Simulation summary

Tl-2212 (Tl2Ba2CaCu2O8)
functional: r²SCAN
dNN(Cu–O): 1.92 angstrom
dNN(Tl–O): 2.00 angstrom
dNN(Ca–O): 2.47 angstrom
dNN(Ba–O): 2.73 angstrom

Sr2YFe2AlO7 [Ima2]
functional: r²SCAN
mean local plus induced spin moment per Fe atom: 3.87 Bohr magnetons

ScRuPdZn [Pmmm]
functional: r²SCAN
colour parameter L*: 78
CIE 1976 a* coordinate: -1
colour coordinate b*: 2
C* (CIELAB color): 2

Ce3TiO7 [Cmcm]
functional: r²SCAN+U
dNN(Ti–O): 2.00 angstrom
dNN(Ce–O): 2.25 angstrom

Y6Rh2S [P2_1/c]
functional: r²SCAN
Y 4d projected DOS at the Fermi level (states/eV per Y atom): 1.01
Rh 4d projected DOS at the Fermi level (states/eV per Rh atom): 0.33
S 3p projected DOS at the Fermi level (states/eV per S atom): 0.067

Li2TlBr3 [P-4m2]
functional: r²SCAN+rVV10
occupation n_6s per Tl atom: 1.9
DOS-weighted average of E − E_VBM over occupied Tl 6s states: -3.34 eV
occupation n_6p per Tl atom: 0.8
occupation n_4p per Br atom: 5.6
DOS-weighted average of E − E_VBM over occupied Br 4p states: -1.41 eV

LaPtCuSn2 [P21/m]
functional: r²SCAN
occupation n_3d per Cu atom: 9.7
occupied Cu 3d band center relative to the Fermi level: -3.19 eV
occupation n_5s per Sn atom: 1.4
occupied Sn 5s band center relative to the Fermi level: -7.81 eV
occupation n_5p per Sn atom: 2.9
occupied Sn 5p band center relative to the Fermi level: -3.13 eV

Ni5SiB [P4/mmm]
functional: r²SCAN
compression modulus: 243 GPa

CaMgCu2Si2 [P-3m1]
functional: r²SCAN
interband imaginary permittivity ε″ at 3 eV: 17
interband imaginary permittivity ε″ at 5 eV: 8.2

Hg3TeSe2 [Cc]
functional: r²SCAN+rVV10
C44: 11.1 GPa
C55: 10.8 GPa
C66: 15.5 GPa
C15: 6.2 GPa
C25: -5.9 GPa
C35: -0.3 GPa

C12H16Cl2CuN4O4 [P2_1/c]
functional: r²SCAN+rVV10
avg. Bader charge (N): -1.33 e
avg. Bader charge (H): 0.33 e
avg. Bader charge (Cu): 1.24 e
avg. Bader charge (C): 0.43 e
avg. Bader charge (O): -1.21 e
avg. Bader charge (Cl): -0.77 e

Ag2Zn6Ga3 [P-1]
functional: r²SCAN
absorption cross section per unit volume of a small sphere in water from 400 to 700 nm: 7.1 μm²/μm³
absorption cross section per unit volume of a small sphere in water from 700 to 1350 nm: 1.9 μm²/μm³